First-principles data

* NbWV<sub>2</sub>S<sub>5</sub>Te<sub>3</sub> (Pm, No. 6): r²SCAN+D3(BJ) average bond length from W to its 3 closest atoms 2.394 Å, average bond length from Nb to its 3 closest atoms 2.434 Å